We ran r²SCAN on La2PN (space group P4/mmm, tetragonal) and found that its formation energy is -1.41 eV/atom.